ferroelectric orthorhombic hafnia, oxygen vacancy, site 4a: 0.13 0.43 0.36 / HSE / (+/2+) double donor level above the valence band: 3.72 eV / (+/2+) double donor level below the conduction band: 2.37 eV / (0/+) donor level above the valence band: 4.15 eV / (0/+) donor level below the conduction band: 1.93 eV
cobalt arsenic sulfide in Pmn2₁, bromine substitutional on sulfur / r2SCAN with HSE06 band edges (remark: further charges may be stable) / (0/+) donor level above the valence band: 0.80 eV / (0/+) donor level below the conduction band: 0.02 eV
Cd₂TeSe(102) surface in I4̄2d, top layer Cd, then Cd₂Te₂Se₂, from the bulk band edges / r2SCAN+rVV10 / IP: 5.71 eV
CrNbSe₅(100) surface in P2₁/m, top layer Se, then Se and Se / r2SCAN+rVV10 / specific surface energy: 0.23 J/m²
Sr₄RhO₆ in R3̄c / r²SCAN / ΔE_hull: 0.0 meV per atom / E_coh per atom: 5.21 eV per atom / density: 5.64 g/cm3
cinnabar-type mercuric selenide(112̄0) surface, top layer Se, then 2 Hg, from the bulk band edges / r2SCAN+rVV10 / conduction band minimum below the vacuum level: 4.82 eV
3C-silicon carbide, copper substitutional on carbon / r2SCAN with HSE06 band edges (remark: further charges may be stable) / ZPL of the conduction-band-to-defect transition (initial charge state +3): 1.20 eV / E_rel (e⁻ capture at q = +3): 0.74 eV / mean phonon energy ħω for electron capture at q = +3: 28 meV / classical barrier for electron capture by multiphonon emission at a center of charge +3: 0.07 eV
Sr2GeN2 in P42/mbc, (100) surface, ending in Ge over N / r²SCAN / E_vac − EF: 3.05 eV